With transition-state theory on r2SCAN-D4//PBE0-D3(BJ), we obtain for the gas-phase reaction TiCl3(OtBu) → TiCl3(OH) + Me2C=CH2 (remark: not checked against measurements) a log10 of the high-pressure-limit rate constant in s⁻¹ at 300 °C of -0.2 and a log10 of the high-pressure-limit rate constant in s⁻¹ at 400 °C of 2.0.
Calculations on an unsupported (001) film with a thickness of 0.89 nm, made of orthorhombic Cu3Al (Pmmn) (a shorter than b, 8 atomic layers, Al/Cu-terminated on both faces, cut 0.77 Å above the next Cu layer) with RPBE on rescaled r2SCAN geometries (remark: not checked against measurements) yield an excess energy with respect to bulk at 0 K of 0.195 eV/atom and an energy relative to bulk, normalised to the nominal surface area (T = 0 K) of 1.11 J m-2.
With PW6B95-D3(BJ)//ωB97X-D3(BJ), we obtain for the gas-phase reaction Hf(OH)3I + H2O → Hf(OH)4 + HI (remark: the same calculation in ωB97M-V missed its lab check on transition metals' reaction enthalpies) an enthalpy change of the reaction at 298 K of 28.6 kJ/mol.
Calculations on an O atom (bonded to 3 In and 1 Zn; 2.73 Å from the defect) at an O vacancy with one H 3.8 Å away (charge -1; as H on metal; the missing O was bonded to 3 In and 1 Zn; the metals nearest to the vacant site are Zn at 1.8 Å, In at 1.8 Å, In at 2.2 Å, Zn at 2.9 Å and In at 3.2 Å) in amorphous In-Zn oxide (In:Zn = 2:1) with HSE06 on r2SCAN geometries (remark: such values missed their lab check; a learned potential made the glass; it may ionize in a larger cell; metals trap two of the electrons, and in HSE06 such forms are almost never as stable as charge +1) yield a ¹⁷O quadrupolar coupling constant C_Q of -2.30 MHz.
With r2SCAN+rVV10, we obtain for Ge/Ti co-doped tetragonal ZrO2 (P42/nmc) with 6.25% Ge and 6.25% Ti on the cation sites (zero stress, one Zr28Ge2Ti2O64 special quasirandom structure (SQS)) a density (ρ) of 5.939 g cm⁻³ and an effective polar optical phonon frequency of 224 1/cm.
Calculations on the reaction RuCp2* → Ru(Cp)* + (Cp)* on Al-terminated RuAl(100) precovered with 22.3 Ru per nm² (slab area 1.61 × 10⁻¹⁴ cm² per cell) with RPBE//rev-vdW-DF2 (remark: an adsorbate's ring lies on the surface, and has nearly left its metal; it may split as it lands; the program warned about an electronic state; the search may have missed a lower arrangement of the layer) yield an activation energy from the adsorbed reactant of 0.04 eV.
Calculations on an As dangling bond (backed by two Ga) near the interface of Al2O3 on As-terminated GaAs(001) (0.7 Å into the GaAs from interface 1, the upper As-terminated (001) face of GaAs against Al2O3, total charge 0, reaction: among the atoms of As• + HCl, a step that breaks Cl-H and forms As-H and Al-Cl) with r2SCAN + harmonic transition-state theory (remark: one path at one site in one model; a more direct path may be much lower; only H's modes are counted; no tunnelling; not checked against measurements) yield a hydrogen-to-deuterium isotope effect on the forward reaction rate at 125 °C of 1.5 and a hydrogen-to-deuterium isotope effect on the forward reaction rate at 400 °C of 1.4.
With TASK on r2SCAN+rVV10 geometries, we obtain for a shorted capacitor of wurtzite Al0.67Sc0.33N (0001) on Pt(111) and under W(110) (8 cation planes thick, ordered alloy with zigzag chains of the rarer cation, fcc Pt and bcc W strained to fit the film, abrupt single-domain model, polarized toward the top interface) (remark: the same calculation in HSE06 missed its lab check; an electrode reconstructed) an n-type Schottky barrier with polarisation pointing away from the interface of 2.29 eV, a φBn at the interface where P points from the film into the electrode of 1.83 eV, a Schottky barrier for holes ΦBp (P away from the contact) of 1.58 eV and a Φp (P pointing toward the interface) of 2.03 eV.
With r2SCAN on HSE06 geometries, we obtain for Nb on Hf's site in monoclinic HfO2 (P21/c) (charge 0, spin 1/2, about C1 symmetry, nucleus: O with 1 Nb at 2.04 Å and 2 Hf at 2.04 to 2.14 Å, 2.04 Å from the atom with the most spin) a ¹⁷O NQCC of -1.36 MHz and a Voronoi spin population of the atom of 0.032 electrons.
Calculations on interstitial O near the interface of amorphous HfO2 on amorphous InGa3Zn2O8 (0.3 Å into the amorphous InGa3Zn2O8 from interface 1, bonded to 1 O + 2 Zn at charge +1, bonded to 2 Hf + 2 Zn at charge -2) with HISS (remark: one site in one model; includes a wider rearrangement of the stack; the same calculation in HSE06 missed its lab check) yield an effective electron correlation energy, U_eff, of the defect in charge state -1 of -0.54 eV.
With r2SCAN, we obtain for carbon incorporated on the oxygen sublattice (C_{O}) in HfZrO4 (Pc) (at an O site coordinated by 1 Hf and 2 Zr (mean distance 2.11 Å), magnetic moment 0 μB in charge state 0 and 1 μB in charge state -1, metastable configuration in charge state -1) (remark: one charge is never the lowest (negative U)) a configuration coordinate displacement ΔQ for the 0/-1 transition of 5.58 amu^½ Å and a ΔR_max between charge states 0 and -1 of 0.69 Å.
Calculations on gaseous InMe(hfac) (name: (hexafluoroacetylacetonato)(methyl)indium) with G0W0@ωB97X-D3(BJ)//ωB97X-D3(BJ) (remark: not checked against measurements) yield a binding energy of occupied level 19, counted from the highest, with levels of like energy grouped of 17.1 eV, a binding energy of occupied level 20, counted from the highest, with levels of like energy grouped of 18.5 eV, a binding energy of occupied level 21, counted from the highest, with levels of like energy grouped of 18.6 eV, a binding energy of occupied level 22, counted from the highest, with levels of like energy grouped of 20.5 eV, a binding energy of occupied level 23, counted from the highest, with levels of like energy grouped of 21.1 eV and a binding energy of occupied level 24, counted from the highest, with levels of like energy grouped of 22.1 eV.
With ωB97M-V/SMD//B3LYP-D4, we obtain for Si-Br bond breaking on halogen-etched silicon with H2O as the attacking species (Si(SiH3)3-Br cluster, aq.) (4 additional explicit water molecules, pure water, associative mechanism) (remark: this method missed its lab check; rough, as its top isn't a saddle) a gas-phase electronic contribution to the activation free energy at 25 °C of 16.1 kJ/mol, a continuum solvation component of the Gibbs free energy barrier at 25 °C of -36.2 kJ/mol, a ΔZPE term of the free-energy barrier ΔG‡ at 25 °C of 4.9 kJ/mol, a thermal enthalpy term in the activation free energy at 25 °C of 3.4 kJ/mol and a −TΔS‡ at 25 °C of 44.1 kJ/mol.
Calculations on W substituting for Al at the (211) twin boundary in θ-CuAl2 (2.71 solute atoms per nm²) with r2SCAN (remark: may include another fault beside the boundary) yield a nearest-neighbor W-Al distance (shortest) of 2.61 Å, a nearest-neighbor W-Cu distance (shortest) of 2.73 Å, a Bader-analysis charge state of the tungsten solute (negative = electrons gained) of -1.50 e and a Δδn (normal expansion, relative to clean GB) of -0.01 Å.
Calculations on the SiHCl2–Cl bond-breaking step SiHCl3* → SiHCl2* + Cl* on Si-terminated TaSi2(10-12) with 3.9 N(CH3)2 nm⁻² preadsorbed (slab area 1.53 × 10⁻¹⁴ cm² per cell) with r2SCAN+rVV10//rev-vdW-DF2 (remark: not checked against measurements; the layer rearranges into a higher form than its reference, and a lower one may exist) yield a reaction energy for separately adsorbed reactants and products of -0.23 eV.
Calculations on rhodium in an interstitial position (Rh_{i}) in wurtzite GaN (P63mc) (charge 0, spin 1/2, about C1 symmetry, nucleus: N with 4 Ga at 1.91 to 2.12 Å and 1 Rh at 2.29 Å, 2.29 Å from the atom with the most spin) with DD-PBE0 on HSE06 geometries yield an isotropic hyperfine parameter A_iso of ¹⁴N of 12.8 MHz, a ¹⁴N dipolar HFCC A_dip (A∥ = A_iso + 2A_dip) of 3.62 MHz, a ¹⁴N nuclear quadrupole coupling constant of 0.95 MHz and a Voronoi spin population of the atom of 0.067 electrons.